DFT results

CH3C(CH)C(CH3)CHO adsorbed on Ru(10-15) by rev-vdW-DF2 (remark: this method missed its lab check) → formation energy (gas-phase references: CH4, H2O, H2) 3.87 eV
an O vacancy in amorphous In-Ga oxide (In:Ga = 2:1), mean over 4 sites with 2 In + 2 Ga around the O site, Fermi level at the conduction band minimum, against ½O2 by HSE06 (remark: a learned potential made the glass; not checked against measurements) → defect formation energy, q = +2 2.56 eV
interstitial F in amorphous Ga-Zn-O with an Ga/Zn atomic ratio of 1/5, site of a twofold-coordinated fluoride anion at charge -1, F–Zn distances of 1.98 and 2.05 Å, Fermi energy at the conduction band edge, with respect to ½F2 by HSE06 (relaxed in HSE06) (remark: a learned potential made the glass; not checked against measurements; one site in one model) → defect formation energy, q = -1 -3.62 eV
SiH3 adsorbed on Si-terminated ZrSi2(021) (axes c < a < b) by r²SCAN+rVV10//rev-vdW-DF2 (remark: the same calculation in rev-vdW-DF2 missed its lab check) → reaction energy of formation from gaseous SiH4 and gaseous H2 -1.24 eV
acac adsorbed on Al/Ir-terminated IrAl(110), acac: acetylacetonate by r²SCAN+rVV10//rev-vdW-DF2 (remark: the same calculation in rev-vdW-DF2 missed its lab check) → formation energy (gas-phase references: CH4, H2O, H2) 4.37 eV
CH3CHCHC(ads) on Si-terminated WSi2(112), tetragonal phase by optB88-vdW//rev-vdW-DF2 (remark: the same calculation in rev-vdW-DF2 missed its lab check) → reaction energy of formation from gaseous CH4 and gaseous H2 3.05 eV
N on O's site in amorphous In-Ga-Zn oxide (In:Ga:Zn = 3:2:1), at an O site originally bonded to Ga at 1.97 Å, In at 2.12 Å, In at 2.19 Å, In at 2.22 Å, Fermi level at the conduction band minimum, against ½N2 and ½O2 by HSE06 (remark: a learned potential made the glass; not checked against measurements, and a related check on crystals missed; one site in one model) → defect formation energy, q = +1 5.80 eV, defect formation energy, q = -1 4.13 eV
amorphous In-Ga-O (In:Ga = 1:1) containing one interstitial O2 molecule, next to a void, where at charge 0 it settles as triplet-state O2, both O atoms lacking metal bonds, Fermi level at the bottom of the conduction band, O2 gas as the reference state by HSE06 (remark: a learned potential made the glass; not checked against measurements, and a related check on crystals missed; without dispersion; one site in one model) → defect formation energy, q = 0 1.27 eV, defect formation energy, q = -1 0.73 eV, defect formation energy, q = -2 0.22 eV
Al(acac)I adsorbed on Al/Co-terminated CoAl(110), acac: acetylacetonate by rev-vdW-DF2 (remark: this method missed its lab check; a pose with a barely broken bond is lower; some starts fell apart, so it may be short-lived) → formation energy relative to Al(s), CH4(g), H2O(g), HI(g) and H2(g) 0.27 eV
O-site F in amorphous In-Zn mixed oxide ([In]:[Zn] = 2:1), site-averaged, EF at the CBM, relative to ½F2 and ½O2 by HISS (remark: a learned potential made the glass; not checked against measurements; some sites trap no further electrons) → defect formation energy, q = +1 -1.26 eV
adsorbed TiNI on N/Ti-terminated TiN(100) by rev-vdW-DF2 (remark: this method missed its lab check) → formation energy ΔEf with respect to solid titanium and gaseous HI, NH3 and H2 -1.75 eV
N_O defect in melt-quenched amorphous InGaZnO4 (quench rate: 3 K/ps), O site with d(O–Ga) = 1.84 Å and d(O–In) = 2.06, 2.12 Å in the defect-free cell, εF at CBM, μ = ½E(N2) and ½E(O2) by HSE06 (remark: a learned potential made the glass; not checked against measurements, and a related check on crystals missed; one site in one model) → defect formation energy, q = +1 5.70 eV, defect formation energy, q = -1 3.69 eV
adsorbed NiCl on NiAl(110) (mixed Al/Ni termination, AlCl precoverage 7.5 nm⁻²), surface cell area 0.94 nm² by optB88-vdW//rev-vdW-DF2 (remark: the same calculation in rev-vdW-DF2 missed its lab check on clean surfaces; the layer rearranges into a higher form than its reference, and a lower one may exist) → formation energy with Ni(s), HCl(g) and H2(g) as reference states 0.04 eV, adsorption energy penalty vs. the clean surface (positive = weaker binding) 0.63 eV
Rh(CH3C(O)CHC(CH2)O)(CO)2 adsorbed on Si-terminated MnP-type RhSi(011) (axes b < a < c) by rev-vdW-DF2 (remark: this method missed its lab check) → formation energy ΔEf with respect to solid rhodium and gaseous CH4, H2O and H2 6.98 eV
adsorbed CH2CCH on Al/Rh-terminated RhAl(110) by RPBE//rev-vdW-DF2 (remark: the same calculation in rev-vdW-DF2 missed its lab check) → reaction energy of formation from gaseous CH4 and gaseous H2 4.31 eV
atomic H adsorbed on Ni(111) by rev-vdW-DF2 (remark: this method missed its lab check) → formation energy w.r.t. H2 gas -0.54 eV